{"formula": "BiIn2GaS6", "sg": "P2_1/m, #11", "xc": "r2SCAN and r2SCAN+rVV10", "electronic permittivity": 7.18, "ionic permittivity": 11.5, "refractive index": 2.68, "birefringence": 0.242, "reflectance below the gap": 0.208, "electronic polarisability [Å³ per formula unit]": 37.4}
{"formula": "K2HgSnSe4", "sg": "I-42m, #121", "xc": "HSE06", "electronic permittivity": 5.74, "refractive index": 2.40, "birefringence": 0.448, "reflectance below the gap": 0.169, "electronic polarisability [Å³ per formula unit]": 32.8}
{"formula": "Lu4Zr3O12", "sg": "P-1, #2", "xc": "r²SCAN", "electronic permittivity": 4.30, "ionic permittivity": 16.0, "refractive index": 2.07, "birefringence": 0.054, "reflectance below the gap": 0.122, "electronic polarisability [Å³ per formula unit]": 30.2}
{"formula": "SrGeOSe2", "sg": "P2_12_12_1, #19", "xc": "r²SCAN", "electronic permittivity": 4.61, "ionic permittivity": 5.44, "refractive index": 2.15, "birefringence": 0.180, "reflectance below the gap": 0.133, "electronic polarisability [Å³ per formula unit]": 16.2}
{"formula": "Mn2VO5", "sg": "C2/c, #15", "xc": "HSE06", "electronic permittivity": 5.24, "refractive index": 2.29, "birefringence": 0.232, "reflectance below the gap": 0.154, "electronic polarisability [Å³ per formula unit]": 13.8}
{"formula": "BiGaTe", "sg": "Pm, #6", "xc": "HSE06", "electronic permittivity": 9.72, "refractive index": 3.12, "birefringence": 0.512, "reflectance below the gap": 0.265, "electronic polarisability [Å³ per formula unit]": 18.5}
{"formula": "BiCoF6", "sg": "P-1", "xc": "r2SCAN+U and HSE06", "electronic permittivity": 2.90, "ionic permittivity": 10.2, "refractive index": 1.70, "birefringence": 0.067, "reflectance below the gap": 0.068, "electronic polarisability [Å³ per formula unit]": 10.9}
{"formula": "C5H9N2O8Y", "sg": "C222_1, #20", "xc": "HSE06", "electronic permittivity": 2.41, "refractive index": 1.55, "birefringence": 0.068, "reflectance below the gap": 0.047, "electronic polarisability [Å³ per formula unit]": 19.5}
{"formula": "elpasolite Cs2KCrF6", "xc": "HSE06", "electronic permittivity": 2.25, "refractive index": 1.50, "birefringence": 0.000, "reflectance below the gap": 0.040, "electronic polarisability [Å³ per formula unit]": 12.7}
{"formula": "LaMg2NbN4", "sg": "Pmn2_1, #31", "xc": "r²SCAN", "electronic permittivity": 5.67, "ionic permittivity": 8.00, "refractive index": 2.38, "birefringence": 0.157, "reflectance below the gap": 0.167, "electronic polarisability [Å³ per formula unit]": 17.5}
{"formula": "anti-Ruddlesden–Popper Ba4As2O", "sg": "I4/mmm", "xc": "r2SCAN and r2SCAN+rVV10", "remark": "has imaginary modes", "electronic permittivity": 7.67, "refractive index": 2.77, "birefringence": 0.101, "reflectance below the gap": 0.220, "electronic polarisability [Å³ per formula unit]": 37.4, "highest polar longitudinal frequency [cm-1]": 301}
{"formula": "Gd2Mo4O15", "sg": "P-1, #2", "xc": "HSE06", "electronic permittivity": 3.63, "refractive index": 1.91, "birefringence": 0.081, "reflectance below the gap": 0.097, "electronic polarisability [Å³ per formula unit]": 35.6}
{"formula": "KNd2CuS4", "sg": "Cmcm, #63", "xc": "r²SCAN", "electronic permittivity": 5.92, "ionic permittivity": 8.96, "refractive index": 2.43, "birefringence": 0.254, "reflectance below the gap": 0.174, "electronic polarisability [Å³ per formula unit]": 29.3}
{"formula": "Ba2Cu2SeSF2", "sg": "P4mm, #99", "xc": "r²SCAN", "electronic permittivity": 5.25, "ionic permittivity": 7.95, "refractive index": 2.29, "birefringence": 0.365, "reflectance below the gap": 0.154, "electronic polarisability [Å³ per formula unit]": 22.1}
{"formula": "SrAg2SnSe2S2", "sg": "C2, #5", "xc": "r2SCAN and r2SCAN+rVV10", "electronic permittivity": 6.98, "ionic permittivity": 7.62, "refractive index": 2.64, "birefringence": 0.350, "reflectance below the gap": 0.203, "electronic polarisability [Å³ per formula unit]": 31.7}
{"formula": "SrGeSe2", "sg": "Pmc2_1, #26", "xc": "HSE06", "electronic permittivity": 9.16, "refractive index": 3.03, "birefringence": 0.700, "reflectance below the gap": 0.253, "electronic polarisability [Å³ per formula unit]": 18.0}
{"formula": "Y2CoF8", "sg": "C2/m", "xc": "r2SCAN+U and HSE06", "electronic permittivity": 2.31, "ionic permittivity": 5.98, "refractive index": 1.52, "birefringence": 0.047, "reflectance below the gap": 0.043, "electronic polarisability [Å³ per formula unit]": 10.5}
{"formula": "YCu2ScO4", "sg": "P-3m1, #164", "xc": "r²SCAN", "electronic permittivity": 5.09, "ionic permittivity": 7.75, "refractive index": 2.26, "birefringence": 0.171, "reflectance below the gap": 0.149, "electronic polarisability [Å³ per formula unit]": 15.5}
{"formula": "KNa2CuO2", "sg": "I4mm", "xc": "r²SCAN", "electronic permittivity": 3.15, "ionic permittivity": 5.03, "refractive index": 1.77, "birefringence": 0.018, "reflectance below the gap": 0.078, "electronic polarisability [Å³ per formula unit]": 10.0}
{"formula": "AgVF6", "sg": "P4_2/mcm, #132", "xc": "HSE06", "electronic permittivity": 3.14, "refractive index": 1.77, "birefringence": 0.010, "reflectance below the gap": 0.077, "electronic polarisability [Å³ per formula unit]": 10.4}
{"formula": "Y6PtO12", "sg": "R-3", "xc": "HSE06", "electronic permittivity": 6.18, "refractive index": 2.49, "birefringence": 0.103, "reflectance below the gap": 0.182, "electronic polarisability [Å³ per formula unit]": 38.8}
{"formula": "lanarkite-type lead oxymolybdate", "observed": "refractive index = 2.18 (single crystal, at 633 nm)", "xc": "HSE06", "electronic permittivity": 4.19, "refractive index": 2.05, "birefringence": 0.111, "reflectance below the gap": 0.118, "electronic polarisability [Å³ per formula unit]": 17.2}
{"formula": "monoclinic dibarium magnesium disilicate", "xc": "HSE06", "electronic permittivity": 2.78, "refractive index": 1.67, "birefringence": 0.023, "reflectance below the gap": 0.063, "electronic polarisability [Å³ per formula unit]": 15.9}
{"formula": "NaTmGeO4", "sg": "Pnma", "xc": "r²SCAN", "electronic permittivity": 3.07, "ionic permittivity": 5.15, "refractive index": 1.75, "birefringence": 0.040, "reflectance below the gap": 0.075, "electronic polarisability [Å³ per formula unit]": 9.12}